DFT results

Formula  Symmetry  Case  observed  Functional  Remark  Result
hexagonal Mo₄Ni₃  P6/mmm, no. 191  Cu-for-Ni substitution, x_Cu = 16.7%  -  r2SCAN meta-GGA  -  density of states within about 0.4 eV of the Fermi level 1.058 states/eV per atom
triclinic ordered HfS₀.₇₅Se₀.₇₅Te₀.₅  P1, no. 1  -  -  vdW-DF-cx  -  density of states within about 0.4 eV of the Fermi level 0.181 states/eV per atom
tetragonal ZrRhCuSi₂  I4̄m2, no. 119  Ag-for-Cu substitution, sublattice concentration 1/5  -  GGA-PBEsol  -  density of states within about 0.4 eV of the Fermi level 0.477 states/eV per atom
rhombohedral Hf₂Ta₂V₃C₇  R3m, no. 160  N-for-C substitution (site 5 of 7), x_N = 4.76%  -  GGA-PBEsol  -  density of states within about 0.4 eV of the Fermi level 0.353 states/eV per atom
rhombohedral Zr₄O  R3̄, no. 148  neutral O vacancy (site 1 of 2), supercell of 30 atoms  -  GGA-PBEsol  -  density of states within about 0.4 eV of the Fermi level 0.737 states/eV per atom
monoclinic Au₄AgSn  C2/m, no. 12  (100) surface plane, 9.6 Å thick film  -  r2SCAN meta-GGA  -  mean distance to the nearest neighbour 2.887 Å; distance between the film's outermost nuclei 7.468 Å; shortest distance between two atoms 2.864 Å
Mg2ZnCdS4  Cm  -  -  GGA-PBEsol  -  static dielectric constant 7.9
Al2S2Te  I41md  -  -  GGA-PBEsol  -  elastic Debye temperature 279.1 K
orthorhombic Pb₂CdSe₂Te  Immm, no. 71  neutral antisite Se on the Cd sublattice, supercell of 30 atoms  -  r2SCAN meta-GGA  -  mean outward shift of the defect site's first shell of neighbours 0.022 Å; largest shift of a host atom 0.448 Å
orthorhombic La₂Pd₂Cu  Immm, no. 71  -  -  HISS+SOC  -  computed band gap 0.00 eV
monoclinic Li₃AcAsP  C2/m, no. 12  -  -  GGA-PBEsol  doubtful  mean electron effective mass 0.26 m_e
tetragonal tin(II) sulfide  I4/m, no. 87  (100) surface plane, 5.5 Å thick film  bulk SnS (orthorhombic, Pnma): band gap = 1.1 eV (approximate)  HISS  -  computed band gap 1.93 eV